Simulation summary

formula & system & functional & theoretical electronic band gap [eV] \\
\hline
SnPd$_{2}$Pt$_{2}$ & (100)-oriented slab, thickness ≈ 9 Å, indexed as {100} in the underlying tetragonal cell & BEEF-vdW & 0.00 \\